Calculated properties

[PBEsol ΔSCF on r2SCAN+rVV10 geometries] clean (100)-oriented MgO surface, surface Mg atom (bonded to 5 O, and to O of the adsorbate; 0.1 Å above the adsorbate-free surface's top heavy atom; one of 4 alike) beside intact adsorbed Si(OEt)4, θ = 0.71 nm⁻² (remark: its lab check passed, but had no case like this; its calibration, in a metal, may not carry over): Mg 2p3/2 BE (vs. E_vac of the adsorbate-free surface, one-point calibration to experiment) = 53.61 eV